Computed values

GeN8Sn5 [Pm]
functional: PBE
lowest optical phonon frequency at Γ (imaginary shown as negative): 15.82 cm^-1

CuAu-ordered InGaSb2 [P-4m2]
functional: MACE-MPA-0 (machine-learned potential)
lowest optical phonon frequency at Γ (imaginary shown as negative): 50.21 cm^-1

Ag2NbO6V [Fm-3m], constrained to the Na2VNbO6 lattice
functional: PBEsol
lowest optical phonon frequency at Γ (imaginary shown as negative): -312.8 cm^-1

AlAs2In [Pmn21], constrained to the GaAlAs2 lattice
functional: PBE
lowest optical phonon frequency at Γ (imaginary shown as negative): 36.07 cm^-1

GeO3Sn [Amm2]
functional: optB88-vdW
lowest optical phonon frequency at Γ (imaginary shown as negative): -207.3 cm^-1

F4LiNi [Cmmm]
functional: LDA
lowest optical phonon frequency at Γ (imaginary shown as negative): 42.64 cm^-1

Ge5Si3 [P3m1]
functional: r2SCAN
lowest optical phonon frequency at Γ (imaginary shown as negative): 61.14 cm^-1

MgO5Zn4 [I-4m2]
functional: MACE-MPA-0 (machine-learned potential)
lowest optical phonon frequency at Γ (imaginary shown as negative): 88.69 cm^-1

AlAs8GaIn6 [Pm]
functional: PET-OMAD-S (machine-learned potential)
lowest optical phonon frequency at Γ (imaginary shown as negative): 34.49 cm^-1

BiBrNi2 [P-4m2]
functional: PBEsol
lowest optical phonon frequency at Γ (imaginary shown as negative): 60.13 cm^-1

La3Si2N3O4 [Immm]
functional: MACE-MPA-0 (machine-learned potential)
lowest optical phonon frequency at Γ (imaginary shown as negative): 74.76 cm^-1

Al4TeSe2S [P3m1]
functional: PET-OMat-S+D3(BJ) (machine-learned potential)
lowest optical phonon frequency at Γ (imaginary shown as negative): 21.15 cm^-1

Al3AsP2 [Imm2], constrained to the Ga3P2As lattice
functional: PBEsol
lowest optical phonon frequency at Γ (imaginary shown as negative): 104.0 cm^-1
average ε_∞: 8.661
direction-averaged n(0): 2.943

NbO6Pb2Sn [Fm-3m]
functional: MACE-MPA-0 (machine-learned potential)
lowest optical phonon frequency at Γ (imaginary shown as negative): -164.5 cm^-1

Ge3N8Zr3 [R3]
functional: PET-MAD-S 1.6 (machine-learned potential)
lowest optical phonon frequency at Γ (imaginary shown as negative): 90.66 cm^-1

cubic perovskite KMgF3 [Pm-3m], +0.5% biaxial strain in the (110) plane
functional: RPBE
lowest optical phonon frequency at Γ (imaginary shown as negative): 126.7 cm^-1